Compound & Case & Theory & Remark & ²H quadrupole coupling constant C_Q [MHz] & Quadrupolar asymmetry \\
\hline
a-InZnO (In:Zn = 2:1) & H atom (neighbours In at 1.88 Å (which has 4 O), In at 1.95 Å (5 O); nearest O at 2.62 and 2.66 Å) at an O vacancy holding one H (charge +1; as H on metal; the missing O was bonded to 3 In; nearest metals In at 2.1 Å, In at 2.2 Å, In at 2.5 Å, Zn at 3.1 Å and Zn at 3.1 Å) & r2SCAN & such values missed their lab check, which had only other elements; a learned potential made the glass & 0.039 & 0.77 \\
amorphous indium gallium zinc oxide with an atomic ratio of In:Ga:Zn = 2:1:2 & H atom (of a hydroxyl; nearest O at 0.971 and 2.26 Å; its O has Ga at 2.10 Å (which has 5 O), Zn at 2.14 Å (5 O), In at 2.19 Å (6 O)) at interstitial H (charge -1; as a hydroxyl; nearest metals Ga at 2.3 Å, Ga at 2.5 Å, Ga at 2.6 Å, Zn at 2.6 Å and In at 2.6 Å) & r2SCAN & such values missed their lab check, which had only other elements; a learned potential made the glass; metals trap two of the electrons, and in HSE06 such forms are almost never as stable as charge +1; includes a lasting rearrangement of the glass & 0.278 & 0.03 \\
amorphous Ga-Zn oxide (Ga:Zn = 1:5) & H atom (neighbours Zn at 1.57 Å (which has 3 O), Zn at 1.67 Å (3 O); nearest O at 2.54 and 2.67 Å) at interstitial H (charge -1; as H on metal; nearest metals Zn at 1.6 Å, Zn at 1.7 Å, Zn at 2.8 Å, Zn at 3.1 Å and Zn at 3.2 Å) & HSE06 on r2SCAN geometries & such values missed their lab check, which had only other elements; a learned potential made the glass; usually not the lowest form at this charge; includes a lasting rearrangement of the glass & 0.089 & 0.28 \\
amorphous indium gallium zinc oxide with an atomic ratio of In:Ga:Zn = 1:4:1 & H atom (neighbours Ga at 1.66 Å (which has 4 O), Zn at 1.91 Å (5 O); nearest O at 2.47 and 2.56 Å) at interstitial H (charge -1; as H on metal; nearest metals Ga at 1.7 Å, Zn at 1.9 Å, Ga at 2.5 Å, Ga at 2.6 Å and Ga at 3.2 Å) & LAK on r2SCAN geometries & such values missed their lab check, which had only other elements; a learned potential made the glass; usually not the lowest form at this charge & 0.058 & 0.08 \\
a-InZnO (In:Zn = 5:1) & H atom (neighbours In at 1.82 Å (which has 5 O); nearest O at 2.61 and 2.76 Å) at an O vacancy holding one H (charge -1; as H on metal; the missing O was bonded to 3 In; nearest metals In at 1.7 Å, In at 1.9 Å, In at 2.3 Å, Zn at 3.0 Å and In at 3.8 Å) & r2SCAN & such values missed their lab check, which had only other elements; a learned potential made the glass; it may ionize in a larger cell; metals trap two of the electrons, and in HSE06 such forms are almost never as stable as charge +1 & 0.043 & 0.04 \\
amorphous indium gallium zinc oxide with an atomic ratio of In:Ga:Zn = 3:2:1 & H atom (neighbours Ga at 1.69 Å (which has 4 O), In at 2.10 Å (5 O), In at 2.13 Å (4 O); nearest O at 2.34 and 2.45 Å) at interstitial H (charge -1; as H on metal; nearest metals Ga at 1.7 Å, In at 2.1 Å, In at 2.1 Å, In at 2.9 Å and Ga at 3.2 Å) & r2SCAN & such values missed their lab check, which had only other elements; a learned potential made the glass; usually not the lowest form at this charge & 0.037 & 0.67 \\
a-InZnO (In:Zn = 1:2) & H atom (neighbours Zn at 1.65 Å (which has 3 O), In at 1.95 Å (5 O); nearest O at 2.64 and 2.67 Å) at interstitial H (charge -1; as H on metal; nearest metals Zn at 1.7 Å, In at 2.0 Å, Zn at 2.7 Å, In at 2.8 Å and Zn at 2.9 Å) & LAK on r2SCAN geometries & such values missed their lab check, which had only other elements; a learned potential made the glass; usually not the lowest form at this charge; includes a lasting rearrangement of the glass & 0.071 & 0.06 \\
amorphous indium gallium zinc oxide with an atomic ratio of In:Ga:Zn = 4:1:1 & H atom (neighbours In at 1.98 Å (which has 4 O), In at 2.01 Å (4 O), In at 2.12 Å (4 O); nearest O at 2.39 and 2.67 Å) at an O vacancy holding one H (charge -1; as H on metal; the missing O was bonded to 4 In; nearest metals In at 1.8 Å, In at 2.1 Å, In at 2.5 Å, In at 2.5 Å and Ga at 3.4 Å) & LAK on r2SCAN geometries & such values missed their lab check, which had only other elements; a learned potential made the glass; it may ionize in a larger cell; metals trap two of the electrons, and in HSE06 such forms are almost never as stable as charge +1 & -0.036 & 0.44 \\
InGaZnO$_4$ in the amorphous phase & H atom (neighbours Zn at 1.57 Å (which has 3 O), In at 2.25 Å (6 O); nearest O at 2.48 and 2.67 Å) at an O vacancy with one H 2.3 Å away (charge +1; as H on metal; the missing O was bonded to 1 In, 1 Ga and 2 Zn; the metals nearest to the vacant site are Ga at 2.0 Å, Zn at 2.2 Å, Zn at 2.4 Å, In at 3.0 Å and Ga at 3.1 Å) & LAK on r2SCAN geometries & such values missed their lab check, which had only other elements; a learned potential made the glass & 0.074 & 0.10 \\
amorphous In-Zn oxide (In:Zn = 1:3) & H atom (neighbours Zn at 1.75 Å (which has 3 O), Zn at 1.78 Å (3 O), Zn at 2.18 Å (3 O); nearest O at 2.90 and 2.92 Å) at an O vacancy holding one H (charge +1; as H on metal; the missing O was bonded to 4 Zn; nearest metals Zn at 1.9 Å, Zn at 2.0 Å, Zn at 2.1 Å, Zn at 2.7 Å and Zn at 3.4 Å) & LAK on r2SCAN geometries & such values missed their lab check, which had only other elements; a learned potential made the glass; the sign means little, as η is near 1 & 0.033 & 0.91 \\
amorphous In-Ga-Zn oxide (In:Ga:Zn = 5:1:3) & H atom (neighbours Zn at 1.73 Å (which has 5 O), Zn at 2.03 Å (4 O); nearest O at 2.48 and 2.75 Å; H at 1.59 Å) at two interstitial H from a split H2 (charge 0; as one H on metal and a hydroxyl; the metals nearest to either H are Zn at 1.7 Å, Zn at 2.0 Å, In at 2.5 Å, In at 2.6 Å and In at 2.6 Å) & LAK on r2SCAN geometries & such values missed their lab check, which had only other elements; a learned potential made the glass & 0.038 & 0.39 \\
a-GaZnO (Ga:Zn = 1:2) & H atom (of a hydroxyl; nearest O at 0.976 and 1.87 Å; its O has Ga at 1.87 Å (which has 4 O), Zn at 2.03 Å (4 O)) at interstitial H (charge -1; as a hydroxyl; nearest metals Ga at 2.3 Å, Zn at 2.4 Å, Ga at 2.6 Å, Ga at 2.7 Å and Zn at 2.8 Å) & HSE06 on r2SCAN geometries & such values missed their lab check, which had only other elements; a learned potential made the glass; it may ionize in a larger cell; metals trap two of the electrons, and in HSE06 such forms are almost never as stable as charge +1 & 0.260 & 0.12 \\
a-InGaO (In:Ga = 1:2) & H atom (neighbours In at 1.77 Å (which has 5 O); nearest O at 2.38 and 2.50 Å) at interstitial H (charge -1; as H on metal; nearest metals In at 1.8 Å, Ga at 2.3 Å, Ga at 2.5 Å, In at 3.0 Å and In at 3.1 Å) & HSE06 on r2SCAN geometries & such values missed their lab check, which had only other elements; a learned potential made the glass; usually not the lowest form at this charge & 0.057 & 0.05 \\
amorphous indium gallium zinc oxide with an atomic ratio of In:Ga:Zn = 2:1:1 & H atom (of a hydroxyl; nearest O at 0.982 and 1.80 Å; its O has In at 2.08 Å (which has 6 O), In at 2.29 Å (6 O), In at 2.51 Å (7 O)) at interstitial H (charge +1; as a hydroxyl; nearest metals Zn at 2.5 Å, In at 2.5 Å, Ga at 2.7 Å, In at 2.7 Å and In at 2.9 Å) & HSE06 on r2SCAN geometries & such values missed their lab check, which had only other elements; a learned potential made the glass; includes a lasting rearrangement of the glass & 0.239 & 0.08 \\
a-InGaO (In:Ga = 2:1) & H atom (of a hydroxyl; nearest O at 0.979 and 1.89 Å; its O has In at 2.19 Å (which has 6 O), In at 2.34 Å (6 O), In at 2.49 Å (6 O)) at interstitial H (charge +1; as a hydroxyl; nearest metals In at 2.5 Å, In at 2.7 Å, In at 2.7 Å, In at 2.8 Å and In at 2.9 Å) & LAK on r2SCAN geometries & such values missed their lab check, which had only other elements; a learned potential made the glass & 0.250 & 0.06 \\
amorphous indium gallium zinc oxide with an atomic ratio of In:Ga:Zn = 3:1:1 & H atom (neighbours In at 1.81 Å (which has 5 O), Zn at 1.82 Å (3 O); nearest O at 2.45 and 2.52 Å) at an O vacancy with one H 2.2 Å away (charge -1; as H on metal; the missing O was bonded to 2 In and 1 Zn; the metals nearest to the vacant site are In at 1.6 Å, Zn at 1.7 Å, In at 2.4 Å, Ga at 3.3 Å and In at 3.5 Å) & HSE06 on r2SCAN geometries & such values missed their lab check, which had only other elements; a learned potential made the glass; it may ionize in a larger cell; metals trap two of the electrons, and in HSE06 such forms are almost never as stable as charge +1 & 0.043 & 0.66 \\